- MoTe2(0001) (P6_3/mmc) with a CuI(10-10) (P6_3mc) overlayer: r2SCAN+rVV10 with HSE06 band edges valence-band offset (film minus the substrate) -0.139 eV, conduction-band offset (film minus the substrate) 1.25 eV